Simulation summary

Calculations on In-site Mn impurity at the Lomer edge dislocation with P core in In1 P1 (F-43m) (Burgers vector 1/2⟨110⟩, line along ⟨110⟩, glide plane (001), core structure: 5/7 ring, one defect per 16.7 Å of line) with r²SCAN (remark: the crystal between the cell's cores is strongly sheared) yield a Mn nearest-neighbour distance at the dislocation core (q = -1) of 2.49 Å, a net atomic charge of Mn at the dislocation core from Löwdin population analysis, charge state -1 of 1.10 e, a Hirshfeld magnetic moment of Mn at the dislocation core in charge state -1 of 4.45 Bohr magnetons, a distance from the dislocation core center to the most stable site, q = -1 of 3.2 Å and a ΔV/V (Voronoi) of its most favorable site in the clean core (q = -1) of 7.1 %.